Calculations on C on Si's site next to a vacancy of Si in diamond cubic Si [Fd-3m] (charge +1, C3v symmetry) with r2SCAN meta-GGA yield a mean C–Si distance over 3 neighbors of the defect C atom in a 64-site cell with one k-point of 1.922 angstrom and a net spin magnetic moment of 1 Bohr magnetons.